Simulation summary

Compound & System & Functional & Remark & In 3d core-level shift (CLS) from the mean In binding energy in the pristine film [eV] \\
\hline
a-InGaZnO4 at a low density of 5.53 g/cm³ & In atom (with a share of the trapped electrons; neighbours O at 2.15, 2.15, 2.15 and 2.47 Å; nearest metal In at 2.75 Å; 2.03 Å from the defect) at an O vacancy (charge 0; the missing O was bonded to 2 In and 1 Ga; nearest metals In at 1.5 Å, In at 2.0 Å, Ga at 2.9 Å, Ga at 3.2 Å and In at 3.2 Å) & r²SCAN ΔSCF & not checked against measurements; a learned potential made the glass & -0.19 \\